Computed values

Task: estimate the r²SCAN result for LiRh2NiC in No. 123.
Answer: calculated band gap 0.00 eV